DFT results

- palmierite-type Ba3Nb2O8, -3% biaxial strain in the (10-10) plane, other dimensions held: HSE06+BSE E_b (lowest direct exciton) 1.203 eV, lowest bright exciton energy 5.294 eV, index of refraction n at a wavelength of 589 nm accounting for electron-hole attraction 2.016